Calculated properties

crystal & case & method & remark & new Cl–Zn bond length in the product [angstrom] \\
\hline
surface-fluorinated wurtzite ZnO(10$\bar{1}$0), θ(F) = 11.9 nm⁻² & ligand transfer F* + SiCl(CH3)3 → Cl* + SiF(CH3)3, which hands Cl to a top Zn atom (originally bonded to 4 F and 1 O), lateral cell area of 1.34 nm² & r²SCAN+rVV10 & the surface is metastable, as it has a lower form & 2.29 \\
ZnF$_2$ (110) surface & ligand transfer F* + AlCl(CH3)2 → Cl* + AlF(CH3)2, which hands Cl to a top Zn atom (originally bonded to 5 F), lateral cell area of 1.65 nm² & r²SCAN+rVV10 & the product has a lower form & 2.33 \\